| formula | symmetry | system | method | remark | relaxed work of separation W_sep in the 1×1 surface cell (both surfaces combined) [J m⁻²] | sum of the unrelaxed surface energies of the two cleavage faces (γ1 + γ2) [J m⁻²] | rigid-block cohesive strength estimated at the separation of maximum traction in r2SCAN [GPa] |
|---|---|---|---|---|---|---|---|
| Sc | #194 | (0001) cleavage, fracture between adjacent planes of atoms initially 2.59 Å apart | RPBE on rescaled r2SCAN geometries | not checked against measurements | 2.35 | 2.37 | 9.59 |
| SrF2 | #225 | (110) cleavage, CaF2 prototype, layer spacing at the cut 2.05 Å, each side ending in a mixed Sr/F plane | r2SCAN+rVV10 on r2SCAN geometries | not checked against measurements | 1.495 | 1.677 | 10.9 |